{"compound": "CuNi2O4", "space_group": "Fd-3m", "method": "DFT-r2SCAN", "magnetization M [μB/atom]": 0.1}
{"compound": "Ga6P7H3", "space_group": "P1", "method": "DFT-r2SCAN", "ΔHf [eV/atom]": -0.4}
{"compound": "VTcOsP", "space_group": "I-4", "method": "DFT-r2SCAN", "shear modulus [GPa]": 88.9, "Young modulus [GPa]": 242}
{"compound": "LiMn2BO4", "space_group": "Pc", "system": "double counting: following, kelvin: 600", "method": "PBEsol+DMFT at 600 K", "magnetic-ion character at the poorer band edge in DMFT, set to 0 if gapless or if a wide band determines the gap [%]": 0.0}